{"compound": "HfZrO₄", "space_group": "Pc", "system": "Sr dopant on a Hf site (Sr_Hf), polar orthorhombic phase, Hf and Zr in alternate (001) planes, charge -1, spin 1/2, about C1 symmetry, nucleus: Sr with 8 O at 2.32 to 3.06 Å, part of the defect, 2.34 Å from the atom with the most spin", "method": "HSE06", "remark": "this charge is never the stable one", "atomic f spin population ρf (PAW sphere) [electrons]": 0.003}